Q: What does r²SCAN give for ZnCdO2(112) (#122)?
A: The γ_surf is 1.21 J/m^2.

Task: estimate the r²SCAN+rVV10 result for Sn3Ca4Te7 (#166).
Answer: crystal density 5.18 g cm⁻³, E_compound − E_competing phases 45 meV per atom and cohesive energy E_c 3.81 eV/atom

Q: What does r²SCAN give for AlBe7Pd8 (#221) (spin-unpolarized)?
A: The crystal density is 8.45 g cm⁻³, the cohesive energy E_c is 4.53 eV/atom and the density of states at the Fermi level is 0.443 per eV per atom.

Q: What does r²SCAN+rVV10 give for Pt2Sb3Te (#7)?
A: The V/N is 23.1 Å³/atom.

Task: estimate the HSE06+D3 result for Hg2AgBSe4 (#82).
Answer: V/N 23.0 Å³/atom

Task: estimate the r²SCAN result for CsYTe2 (R-3m).
Answer: V/N 39.8 Å³/atom

Q: What does r²SCAN give for In2BP3O12 (P63/m)?
A: The elastic shear modulus is 38 GPa and the tensile modulus is 96 GPa.

Q: What does r²SCAN give for CoScGe(101) (#62) (remark: on (101), nearest to Co)?
A: The E_FS(CH4 dissociation, adjacent fragments, r²SCAN) is -0.45 eV.